{"compound": "VRb₂PAs", "space_group": "Immm, No. 71", "system": "at 3 GPa", "method": "PBEsol", "longest center-to-vertex distance in the V coordination polyhedron [Å]": 2.404, "ΔV/V_0 [%]": -8.838}
{"compound": "VTi₃Si₄", "space_group": "Pmmm, No. 47", "method": "PBE", "longest center-to-vertex distance in the V coordination polyhedron [Å]": 2.828}